Relaxed structures from a DFT study of these cases:
- perovskite BaTiO3 with 4 Y for Ba and 4 Al for Ti in 8 formula units; one quasi-random cell, stress-free
- perovskite YAlO3; stress-free

They can include metastable forms, forms that only their symmetry keeps from distorting, and reference structures, such as a clean host or a free molecule. Many lattices were held, and may come from another functional. Learned potentials proposed many of the starting structures, and made any amorphous part.

A crystal, started in the perovskite structure (AlBaTiYO6), loosely relaxed in PBEsol with the lattice free:
{"group": "Cc", "cell": {"a": 10.615, "b": 10.61, "c": 8.391, "beta": 90.32}, "sites": [["Al", "4a", 0.0062, 0.2542, 0.725], ["Al", "4a", 0.2436, 0.4913, 0.7324], ["Ba", "4a", 0.2465, 0.2547, 0.0009], ["Ba", "4a", 0.4931, 0.4999, 0.9959], ["O", "4a", 0.0316, 0.2622, 0.5088], ["O", "4a", 0.1186, 0.3772, 0.7905], ["O", "4a", 0.1198, 0.3842, 0.2496], ["O", "4a", 0.1204, 0.1242, 0.7735], ["O", "4a", 0.1308, 0.1332, 0.2493], ["O", "4a", 0.2326, 0.4699, 0.5136], ["O", "4a", 0.2611, 0.0357, 0.52], ["O", "4a", 0.3673, 0.3686, 0.2484], ["O", "4a", 0.372, 0.3763, 0.7685], ["O", "4a", 0.3773, 0.1181, 0.8099], ["O", "4a", 0.3794, 0.1232, 0.252], ["O", "4a", 0.465, 0.2304, 0.5257], ["Ti", "4a", 0.2505, 0.0088, 0.7319], ["Ti", "4a", 0.4889, 0.2473, 0.7406], ["Y", "4a", 0.0104, 0.4983, 0.9536], ["Y", "4a", 0.2495, 0.2569, 0.4307]]}

A crystal, started in the perovskite structure (4 Al, 4 Ba, 24 O, 4 Ti and 4 Y atoms), loosely relaxed in PBEsol with the lattice free:
40
Lattice="7.7436 -0.0052 -0.0074 -0.0052 7.6964 0.0013 -0.0074 0.0013 7.6637" pbc="T T T"
O 3.879 1.688 1.555
O 3.868 6.016 1.585
Ti 5.727 1.972 1.812
O 2.394 3.883 1.785
O 5.473 3.896 1.791
O 5.891 0.011 1.881
Ti 1.961 1.955 1.875
Al 1.963 5.775 1.897
Al 5.772 5.791 1.88
O 1.8 0.037 1.966
O 7.735 5.507 2.123
O 0.001 2.27 2.172
Ba 3.896 0.006 3.79
Ba 7.677 0.026 3.803
O 2.291 2.151 3.798
O 5.546 2.214 3.812
Y 3.793 3.928 3.798
Y 7.312 3.904 3.804
O 5.588 5.54 3.792
O 2.199 5.599 3.787
O 7.733 2.264 5.423
O 7.718 5.522 5.484
O 1.804 0.016 5.635
O 5.864 0.02 5.729
Al 5.751 1.993 5.724
Ti 1.939 5.806 5.71
Al 5.763 5.78 5.712
Ti 2.014 1.99 5.757
O 2.402 3.879 5.808
O 5.464 3.882 5.801
O 3.875 1.69 6.025
O 3.881 6.006 5.982
O 5.935 1.869 7.611
O 1.717 1.951 7.628
Ba 7.688 3.898 7.63
Y 3.887 4.255 7.646
O 1.863 5.75 7.636
O 5.796 5.832 7.63
Ba 0.027 7.651 7.639
Y 4.248 7.69 7.59

A crystal, started in the perovskite structure (4 Al, 4 Ba, 24 O, 4 Ti and 4 Y atoms), relaxed in PBEsol with the lattice free:
40
Lattice="7.7966 0.0023 0.002 0.0023 7.6807 0.0019 0.002 0.0019 7.6553" pbc="T T T"
Y 3.893 4.207 0.02
O 3.807 1.677 1.553
O 3.811 5.988 1.577
O 2.176 3.865 1.699
Ti 2.015 1.91 1.833
O 5.322 3.875 1.84
Ti 5.794 2.012 1.907
Al 5.771 5.737 1.939
Al 1.94 5.778 1.887
O 5.836 7.682 1.867
O 1.727 0.016 2.033
O 7.711 5.489 2.139
O 7.66 2.251 2.178
Ba 7.621 0.011 3.825
O 5.427 2.088 3.826
O 2.143 2.279 3.797
Y 0.338 3.895 3.791
O 2.125 5.438 3.781
O 5.52 5.608 3.816
Ba 3.846 7.664 3.796
Y 3.987 3.914 3.894
O 7.681 2.27 5.419
O 7.723 5.489 5.486
O 1.731 0.01 5.565
Al 5.77 2.005 5.722
Al 5.787 5.727 5.695
O 5.838 0.006 5.783
Ti 2 1.945 5.788
O 5.323 3.86 5.812
Ti 1.937 5.817 5.786
O 2.25 3.857 5.883
O 3.816 1.676 6.016
O 3.838 5.98 5.989
O 1.634 1.853 7.622
O 5.879 1.907 7.632
Ba 7.713 3.878 7.627
O 1.796 5.818 7.64
O 5.784 5.757 7.642
Y 4.317 7.671 7.625
Ba 7.736 7.631 7.658

A crystal, started in the perovskite structure (4 Al, 4 Ba, 24 O, 4 Ti and 4 Y atoms), relaxed in r2SCAN+rVV10 with the lattice free:
40
Lattice="7.7922 0.0045 0.0018 0.0045 7.6826 0.0024 0.0018 0.0024 7.6733" pbc="T T T"
Y 3.91 4.151 0.021
O 3.806 1.707 1.561
O 3.821 5.959 1.623
O 2.175 3.87 1.709
Ti 2.001 1.917 1.843
O 5.356 3.879 1.848
Ti 5.787 2.007 1.908
Al 5.763 5.742 1.938
Al 1.952 5.775 1.89
O 5.822 7.681 1.868
O 1.75 0.011 2.026
O 7.706 5.509 2.121
O 7.666 2.239 2.171
Ba 7.627 0.01 3.832
O 5.444 2.1 3.837
O 2.131 2.278 3.808
Y 0.27 3.915 3.801
O 2.094 5.449 3.788
O 5.56 5.602 3.825
Ba 3.851 7.67 3.807
Y 3.976 3.931 3.892
O 7.674 2.259 5.447
O 7.712 5.509 5.522
O 1.749 0.013 5.592
Al 5.76 2.006 5.737
Al 5.78 5.731 5.713
O 5.817 0.011 5.797
Ti 1.99 1.95 5.796
O 5.347 3.862 5.818
Ti 1.946 5.813 5.803
O 2.239 3.861 5.9
O 3.817 1.704 6.028
O 3.843 5.96 5.966
O 1.657 1.856 7.642
O 5.858 1.922 7.647
Ba 7.71 3.887 7.648
Y 4.271 7.662 7.643
O 1.835 5.837 7.663
O 5.759 5.761 7.657
Ba 7.727 7.636 7.671

A crystal, started in the perovskite structure (4 Al, 4 Ba, 24 O, 4 Ti and 4 Y atoms), relaxed in LDA with the lattice free:
40
Lattice="7.707 0.0042 0.0018 0.0042 7.6176 0.0015 0.0018 0.0015 7.6013" pbc="T T T"
Y 3.844 4.16 0.019
O 3.768 1.673 1.543
O 3.773 5.935 1.581
O 2.15 3.837 1.694
Ti 1.973 1.9 1.826
O 5.272 3.845 1.828
Ti 5.718 1.992 1.888
Al 1.916 5.73 1.875
Al 5.701 5.693 1.922
O 5.769 7.62 1.851
O 1.712 0.016 2.018
O 7.629 5.454 2.114
O 7.591 2.229 2.159
Ba 7.53 0.012 3.796
O 5.379 2.073 3.799
O 2.12 2.265 3.772
Y 0.313 3.866 3.759
O 2.092 5.395 3.756
O 5.478 5.56 3.788
Ba 3.803 7.604 3.769
Y 3.937 3.884 3.868
O 7.605 2.247 5.385
O 1.713 0.013 5.527
O 7.637 5.45 5.455
O 5.77 0.009 5.744
Ti 1.962 1.93 5.74
Al 5.698 1.984 5.684
Al 5.72 5.683 5.657
Ti 1.915 5.763 5.738
O 2.228 3.828 5.84
O 5.272 3.827 5.771
O 3.802 5.927 5.93
O 3.778 1.668 5.972
O 1.62 1.84 7.57
O 5.815 1.892 7.577
Ba 7.621 3.849 7.575
O 5.71 5.712 7.588
O 1.797 5.771 7.588
Y 4.245 7.608 7.57
Ba 7.649 7.565 7.603
